1. a-SiO2 (4.1 OH/nm²), surface O atom (bonded to Si, and to Si of the adsorbate; accepting an H bond from O; 1.2 Å below the adsorbate-free surface's top heavy atom) beside reacted SiH2 (inserted into a surface Si-O bond), surface coverage 0.69 nm⁻²: r2SCAN ΔSCF on r2SCAN+rVV10 geometries (remark: its lab check passed, but had no case like this; one small patch, and a learned potential made the glass; the surface is metastable, as it has a lower form; other products may be lower) O 1s binding energy (referenced to the vacuum level of the adsorbate-free surface, calibrated to one measured line) 538.34 eV, O 1s relative binding energy (substrate line set to zero) 0.13 eV, O 1s initial-state shift vs. the substrate line 0.30 eV, final-state (screening) contribution to the O 1s binding energy shift from the substrate line -0.17 eV